| Crystal | Symmetry | Method | Electron effective mass [m_e] |
|---|---|---|---|
| Pb$_{4}$HfZr$_{3}$S$_{12}$ (lead hafnium zirconium sulfide) | Pm | v2-sregTM | 0.87 |
| Ca$_{3}$Mg$_{2}$Cu$_{2}$P$_{4}$ (calcium magnesium copper phosphide) | P-3m1 | EV93 | 0.69 |